- Cu7Si (copper silicide) (#225): DFT-r2SCAN mass per unit volume 8.53 g/cm^3, formation energy with respect to competing phases 12 meV/atom, E_coh per atom 4.03 eV per atom, Fermi-level density of states 0.23 per eV per atom
- Ag8 Mn1 S8 Sb7 (#1): r2SCAN+rVV10 mass per unit volume 5.83 g/cm^3, formation energy with respect to competing phases 143 meV/atom, E_coh per atom 3.15 eV per atom
- B2 HfPd: DFT (LDA) mass per unit volume 13.73 g/cm^3, formation energy with respect to competing phases 69 meV/atom, Fermi-level density of states 0.88 per eV per atom
- LaAgTe2 (lanthanum silver telluride) (#14), no spin: r2SCAN+rVV10 mass per unit volume 7.01 g/cm^3, E_coh per atom 4.33 eV per atom
- Hf8Ti24N32Cl (Amm2), no spin: DFT-r2SCAN mass per unit volume 7.59 g/cm^3, E_coh per atom 6.69 eV per atom, Fermi-level density of states 0.392 per eV per atom
- In2 S1 Se1 (#156): rev-vdW-DF2 mass per unit volume 4.32 g/cm^3, formation energy with respect to competing phases 113 meV/atom
- FeAlTiO5 (iron aluminum titanium oxide) (#36): r2SCAN+U mass per unit volume 4.05 g/cm^3, formation energy with respect to competing phases 37 meV/atom
- In6WO12 (indium tungsten oxide) (#148): DFT-r2SCAN mass per unit volume 7.55 g/cm^3, formation energy with respect to competing phases 7 meV/atom, E_coh per atom 4.89 eV per atom
- CaMgTi2O6 (calcium magnesium titanium oxide) (#146): DFT-r2SCAN mass per unit volume 3.84 g/cm^3, formation energy with respect to competing phases 33 meV/atom, E_coh per atom 6.33 eV per atom
- CaSn3S4 (calcium tin sulfide) (#6): r2SCAN+rVV10 mass per unit volume 4.53 g/cm^3, formation energy with respect to competing phases 56 meV/atom, E_coh per atom 4.07 eV per atom
- Zn3Mn9O16 (zinc manganese oxide) (#115): DFT-r2SCAN mass per unit volume 5.18 g/cm^3, formation energy with respect to competing phases 1 meV/atom, E_coh per atom 4.83 eV per atom
- Bi2 Ge1 Te4 (#166): r2SCAN+D4 mass per unit volume 7.24 g/cm^3, formation energy with respect to competing phases 29 meV/atom [measured: density = 7.54 g/cm³ (hexagonal, experimental density)]
- Hf4TiN5 (hafnium titanium nitride) (#12): DFT-r2SCAN mass per unit volume 12.28 g/cm^3, formation energy with respect to competing phases 37 meV/atom, E_coh per atom 7.29 eV per atom, Fermi-level density of states 0.34 per eV per atom
- Zr3ZnGa3 (Cmcm): DFT-r2SCAN mass per unit volume 7.08 g/cm^3, formation energy with respect to competing phases 58 meV/atom, E_coh per atom 4.46 eV per atom, Fermi-level density of states 0.60 per eV per atom
- Tc2Fe3Al4 (P-3m1): DFT-r2SCAN mass per unit volume 6.55 g/cm^3, formation energy with respect to competing phases 127 meV/atom, E_coh per atom 4.79 eV per atom, Fermi-level density of states 0.53 per eV per atom
- GdCuZn2 intermetallic (#63): DFT-r2SCAN mass per unit volume 8.35 g/cm^3, formation energy with respect to competing phases 15 meV/atom, E_coh per atom 3.04 eV per atom, Fermi-level density of states 0.49 per eV per atom